Calculations on the step Ti(CH$_3$)$_2$Cl$_2$* + H* → Ti(CH$_3$)Cl$_2$* + CH$_4$* on the Al-terminated γ-TiAl(110) surface with harmonic transition-state theory on RPBE//rev-vdW-DF2 (remark: may include the slab's own magnetism) yield a log10 of the backward rate constant in s⁻¹ (300 °C, per site at unit coverages) of -4.3. Calculations on the elementary step SiI$_3$N(C(CH$_3$)(NCH$_3$))(CH$_3$)* → SiI$_3$* + Me-amd* over Si-terminated IrSi(011) in the b < a < c setting (Me-amd: N,N'-dimethylacetamidinate) with harmonic transition-state theory on optB88-vdW//rev-vdW-DF2 (remark: the same calculation in rev-vdW-DF2 missed its lab check on barriers; the path may rise further; a lower path, on which other bonds change too, may exist; only an estimate, as no saddle converged; further bonds break past the saddle) yield a log10 of the backward rate constant in s⁻¹ (300 °C, per site at unit coverages) of -9.7 and a log10 of the reaction probability per collision from the gas (300 °C) of -0.1. Calculations on the reaction CN* → C* + N* on Si-terminated CoSi2(111) precovered with 16.1 Si per nm² (periodic surface cell of 1.12 square nanometres) with harmonic transition-state theory on RPBE//rev-vdW-DF2 (remark: the surface itself rearranges; the saddle has no imaginary mode on a rigid slab; the products may have a lower form, or attract) yield a log10 of the backward rate constant in s⁻¹ (300 °C, per site at unit coverages) of 8.7. Calculations on the reaction CHCCHC* → CHCCC* + H* on Al-terminated θ-CuAl2(001) with harmonic transition-state theory on rev-vdW-DF2 (remark: this method missed its lab check on barriers) yield a log10 of the backward rate constant in s⁻¹ (300 °C, per site at unit coverages) of 4.9. With harmonic transition-state theory on RPBE//rev-vdW-DF2, we obtain for the elementary step MoCl$_2$* → MoCl* + Cl* on C-covered Mo(110) with 5.3 preadsorbed C atoms per nm² (periodic surface cell of 1.12 square nanometres) (remark: the surface itself rearranges; the layer rearranges into a higher form than its reference, and a lower one may exist; the layer has a lower arrangement that the search missed) a log10 of the backward rate constant in s⁻¹ (300 °C, per site at unit coverages) of 3.9. With harmonic transition-state theory on r²SCAN+rVV10//rev-vdW-DF2, we obtain for the reaction Ni(iPr-dad)2* + O* → Ni(CH3CH(CH3)NCHCHNC(CH3)CH3)(iPr-dad)* + OH* on Ni(111) (iPr-dad: 1,4-diisopropyl-1,4-diazabutadiene) (remark: the same calculation in rev-vdW-DF2 missed its lab check on barriers; its magnetic state may differ from rev-vdW-DF2's) a log10 of the backward rate constant in s⁻¹ (300 °C, per site at unit coverages) of -1.5. Calculations on the reaction MoCl5* + SiI3* → MoCl4* + SiClI3* on Si-terminated tetragonal MoSi2(112) with harmonic transition-state theory on RPBE//rev-vdW-DF2 (remark: an adsorbate has partly split; close to its periodic image, so may depend on the cell's size; a much lower path may exist; only an estimate, as no saddle converged; further bonds break past the saddle) yield a log10 of the backward rate constant in s⁻¹ (300 °C, per site at unit coverages) of -7.2. With harmonic transition-state theory on RPBE//rev-vdW-DF2, we obtain for the dissociation of adsorbed C$_2$H$_6$ into adsorbed C$_2$H$_5$ and H on the Al/Co-terminated CoAl(110) surface a log10 of the backward rate constant in s⁻¹ (300 °C, per site at unit coverages) of 7.0 and a log10 of the reaction probability per collision from the gas (300 °C) of -10.5. Calculations on SiCl$_3$OC(CH$_3$)(CHC(CH$_3$)(O))(ads) → SiCl$_2$OC(CH$_3$)(CHC(CH$_3$)(O))(ads) + Cl(ads) on NiSi(111) (Ni/Si-terminated) with harmonic transition-state theory on r²SCAN+rVV10//rev-vdW-DF2 (remark: the same calculation in rev-vdW-DF2 missed its lab check on barriers; the surface itself rearranges; the saddle is mainly another motion than the bond's breaking) yield a log10 of the backward rate constant in s⁻¹ (300 °C, per site at unit coverages) of -11.1. With harmonic transition-state theory on optB88-vdW//rev-vdW-DF2, we obtain for the reaction Mo(NH2)I3* → Mo(NH)I3* + H* on Mo/N-terminated β-Mo2N(001) (remark: the same calculation in rev-vdW-DF2 missed its lab check on barriers; the program warned about an electronic state) a log10 of the backward rate constant in s⁻¹ (300 °C, per site at unit coverages) of 2.0. Calculations on the reaction tmeda* → CH3N(CH3)CH2CHN(CH3)CH3* + H* on Co(0001) (tmeda: tetramethylethylenediamine) with harmonic transition-state theory on RPBE//rev-vdW-DF2 yield a log10 of the backward rate constant in s⁻¹ (300 °C, per site at unit coverages) of 9.1 and a log10 of the reaction probability per collision from the gas (300 °C) of -14.5. Calculations on the reaction W((CH3)3CN)* → W(CH3C(CH2)(CH3)N)* + H* on W(110) with harmonic transition-state theory on r²SCAN+rVV10//rev-vdW-DF2 (remark: the same calculation in rev-vdW-DF2 missed its lab check on barriers; the barrier may be far too high, as the path may not begin at the reactant's lowest pose) yield a log10 of the backward rate constant in s⁻¹ (300 °C, per site at unit coverages) of -1.3. Calculations on the reaction Ru(EtCp)(dmpd)* → Ru(EtCp)* + dmpd* on Ru(0001) (dmpd: 2,4-dimethylpentadienyl) with harmonic transition-state theory on rev-vdW-DF2 (remark: this method missed its lab check on barriers; only an estimate, as no saddle converged) yield a log10 of the backward rate constant in s⁻¹ (300 °C, per site at unit coverages) of -18.9 and a log10 of the reaction probability per collision from the gas (300 °C) of 0.0. With harmonic transition-state theory on rev-vdW-DF2, we obtain for the decomposition of surface-bound H$_2$ to 2 surface-bound hydrogen atoms on Ir(111) already carrying 7.8 F per nm² (periodic surface cell of 1.03 square nanometres) (remark: this method missed its lab check on clean surfaces' barriers) a log10 of the backward rate constant in s⁻¹ (300 °C, per site at unit coverages) of 11.3 and a log10 of the reaction probability per collision from the gas (300 °C, if the layer doesn't block it) of 0.0. With harmonic transition-state theory on RPBE//rev-vdW-DF2, we obtain for the reaction Nb(cyclo[CCHCHCHCH])(Cp)* → Nb(Cp)* + cyclo[CCHCHCHCH]* on Si-terminated NbSi2(10-12) (remark: the surface itself rearranges; the barrier may be far too high, as the path may not begin at the reactant's lowest pose) a log10 of the backward rate constant in s⁻¹ (300 °C, per site at unit coverages) of 1.0. Calculations on the reaction Al(CH3CH(CH2)CH3)2* + ScI3* → Al(CH3CH(CH2)CH3)2I* + ScI2* on Al/Sc-terminated Al3Sc(111) with harmonic transition-state theory on RPBE//rev-vdW-DF2 (remark: an adsorbate has partly split; close to its periodic image, so may depend on the cell's size) yield a log10 of the backward rate constant in s⁻¹ (300 °C, per site at unit coverages) of 7.5. With harmonic transition-state theory on rev-vdW-DF2, we obtain for SiHI$_2$* → SiHI* + I* on the Si-terminated TaSi$_2$(10$\bar{1}$2) surface (remark: this method missed its lab check on barriers; the surface itself rearranges; no saddle, as the path falls straight to the products) a log10 of the backward rate constant in s⁻¹ (300 °C, per site at unit coverages) of 4.6. With harmonic transition-state theory on RPBE//rev-vdW-DF2, we obtain for the reaction SiBr3Cl* → SiBr3* + Cl* on Si-terminated TiSi(210) (axes b < c < a) (remark: the path may rise further; only an estimate, as no saddle converged) a log10 of the backward rate constant in s⁻¹ (300 °C, per site at unit coverages) of -4.0 and a log10 of the reaction probability per collision from the gas (300 °C) of -9.7. Calculations on the dissociation of Rh(cyclo[C(CH$_2$)CHCHCHCH])(CHD)* into Rh(CHD)* and cyclo[C(CH$_2$)CHCHCHCH]* on the Rh(211) surface (chd: 1,3-cyclohexadiene) with harmonic transition-state theory on RPBE//rev-vdW-DF2 (remark: no saddle, as the path falls straight to the products) yield a log10 of the backward rate constant in s⁻¹ (300 °C, per site at unit coverages) of 5.7. Calculations on the reaction Cu(cod)* + O* → Cu(cyclo[CH2CH2CHCHCH2CHCHCH])* + OH* on Cu(111) (cod: 1,5-cyclooctadiene) with harmonic transition-state theory on r²SCAN+rVV10//rev-vdW-DF2 (remark: the same calculation in rev-vdW-DF2 missed its lab check on barriers) yield a log10 of the backward rate constant in s⁻¹ (300 °C, per site at unit coverages) of 9.3. Calculations on Al(CH$_3$CH(CH$_2$)CH$_3$)2Cl(ad) → Al(CH$_3$CH(CH$_2$)CH$_3$)Cl(ad) + CH$_3$CH(CH$_2$)CH$_3$(ad) on RhAl(110) (Al/Rh-terminated) with harmonic transition-state theory on r²SCAN+rVV10//rev-vdW-DF2 (remark: the same calculation in rev-vdW-DF2 missed its lab check on barriers) yield a log10 of the backward rate constant in s⁻¹ (300 °C, per site at unit coverages) of 7.9 and a log10 of the reaction probability per collision from the gas (300 °C) of 0.0. Calculations on the reaction HCl* → Cl* + H* on Si-terminated C54-TiSi2(111) precovered with 7.3 Cl per nm² (periodic surface cell of 1.36 square nanometres) with harmonic transition-state theory on rev-vdW-DF2 (remark: this method missed its lab check on clean surfaces' barriers; the surface itself rearranges; an adsorbed state may be short-lived; the layer has a lower arrangement that the search missed; counts from the reactant's rearranged layer; the top may be too high, as its layer is in a higher form than the reactant's; may include a further rebuilding of the surface) yield a log10 of the backward rate constant in s⁻¹ (300 °C, per site at unit coverages) of 2.0. With harmonic transition-state theory on rev-vdW-DF2, we obtain for the surface step Al(C2H5)3* + TiI4* → Al(C2H5)3I* + TiI3* on the aluminum-terminated (110) face of Al3Ti (remark: this method missed its lab check on barriers; only an estimate, as no saddle converged; a reactant or product has no intact minimum) a log10 of the backward rate constant in s⁻¹ (300 °C, per site at unit coverages) of 8.4. With harmonic transition-state theory on r²SCAN+rVV10//rev-vdW-DF2, we obtain for SiCl$_3$OC(CH$_3$)(CHC(CH$_3$)(O))(ads) → SiCl$_2$OC(CH$_3$)(CHC(CH$_3$)(O))(ads) + Cl(ads) on CoSi(100) (Co/Si-terminated) (remark: the same calculation in rev-vdW-DF2 missed its lab check on barriers; the slab's lower magnetic state isn't used) a log10 of the backward rate constant in s⁻¹ (300 °C, per site at unit coverages) of -4.5 and a log10 of the reaction probability per collision from the gas (300 °C) of 0.0. With harmonic transition-state theory on r²SCAN+rVV10//rev-vdW-DF2, we obtain for the surface step NH$_3$* + F* ⟶ NH$_2$* + HF* on NiSi$_2$(111) terminated by Si (remark: the same calculation in rev-vdW-DF2 missed its lab check on barriers; a lower minimum than the products' lies just after the saddle; no saddle was found on the path) a log10 of the backward rate constant in s⁻¹ (300 °C, per site at unit coverages) of 13.1. With harmonic transition-state theory on optB88-vdW//rev-vdW-DF2, we obtain for the reaction Ti(CH3CH(CH3)OH)(CH3CH(CH3)O)(NH)* → Ti(CH3CH(CH3)O)(NH)* + CH3CH(CH3)OH* on N/Ti-terminated TiN(100) (remark: the same calculation in rev-vdW-DF2 missed its lab check on barriers; a lower minimum than the products' lies just after the saddle) a log10 of the backward rate constant in s⁻¹ (300 °C, per site at unit coverages) of 11.8. With harmonic transition-state theory on RPBE//rev-vdW-DF2, we obtain for the elementary step *N(CH$_3$)$_2$ → *CH$_3$NCH$_2$ + *H over Sc/Si-terminated ScSi(010) (lattice parameters ordered c < a < b) (remark: the program warned about an electronic state) a log10 of the backward rate constant in s⁻¹ (300 °C, per site at unit coverages) of 5.2. With harmonic transition-state theory on optB88-vdW//rev-vdW-DF2, we obtain for the reaction Ni(acac)* → Ni* + acac* on Al/Ni-terminated NiAl(110) precovered with 6.4 O per nm² (0.94 nm² cell, acac: acetylacetonate) (remark: the same calculation in rev-vdW-DF2 missed its lab check on clean surfaces' barriers; the saddle has no imaginary mode on a rigid slab; the search may have missed a lower arrangement of the layer) a log10 of the backward rate constant in s⁻¹ (300 °C, per site at unit coverages) of 9.6.